Calculated properties

Formula & Space group & Case & Theory & Remark & Defect formation energy [eV] \\
\hline
NbIrCu4 & F-43m & neutral Ir vacancy, 24-atom cell, from the pure elements & DFT (PBEsol) & - & 3.54 \\
AlIrLa & Pnma & neutral $\mathrm{V_{Ir}}$, vs. pure elements, 24 atoms/cell & r2SCAN meta-GGA & - & 2.19 \\
ZnGdAsO & P4/nmm & neutral $\mathrm{As_{Gd}}$, vs. pure elements, 32 atoms/cell & DFT (PBEsol) & - & 6.18 \\
Nb2WSi3C6 & P3m1 & neutral Si vacancy (site 1 of 3), 48-atom cell, from the pure elements & SG4 & doubtful: it includes the strain energy of another functional's geometry & 5.91 \\
Pb2SnS2Te & P3m1 & neutral Sn-on-Pb antisite (site 2 of 4), 36-atom cell, from the pure elements & r2SCAN meta-GGA & doubtful: the cells may differ in a second way, such as a distortion that only some of them made, so their differences needn't come from the stated change & 0.38 \\
Cu$_{5}$Pt$_{5}$Y$_{2}$ & Pmmm & neutral $\mathrm{Pt_{Y}}$ (6-fold site), vs. pure elements, 24 atoms/cell & PET-OMat-S (machine-learned potential) & doubtful & 3.44 \\
PdSc$_{6}$Si$_{2}$ & P31m & neutral $\mathrm{V_{Sc}}$ (11-fold site), vs. pure elements, 27 atoms/cell & N12 & doubtful: it includes the strain energy of another functional's geometry & 2.64 \\
HfZr2S4Se2 & P-3m1 & neutral Se-on-S antisite (next to 3 Zr), 36-atom cell, from the pure elements & PET-OMAD-S (machine-learned potential) & doubtful: it includes the strain energy of another functional's geometry & 0.37 \\